First-principles data

Formula	Theory	Remark	ΔE_rxn (species adsorbed separately) [eV]
elementary step Ti(NH₂)I₄* → TiI₄* + NH₂* on TiN(100) with mixed N/Ti termination	rev-vdW-DF2	this method puts whole depositions too far uphill; an adsorbed state has a lower form, perhaps behind a barrier	1.85
HCN* → CN* + H* on the Si-terminated (101̄1) surface of hexagonal MoSi₂	r²SCAN+rVV10//rev-vdW-DF2	not checked against measurements; the surface itself rearranges	0.26
elementary step SiH₂CH₂CHCH₂* → CH₂CHCH₂* + SiH₂* on Ni-terminated δ-phase Ni₂Si(100) (b < a < c setting)	r²SCAN+rVV10//rev-vdW-DF2	not checked against measurements	0.45
surface reaction Al(CH₃)₃I(ads) + ScI₂(ads) → Al(CH₃)₂I(ads) + Sc(CH₃)I₂(ads) on Al/Sc-terminated Al₃Sc(111)	r²SCAN+rVV10//rev-vdW-DF2	this method puts whole depositions too far uphill; an adsorbate has partly split	-0.59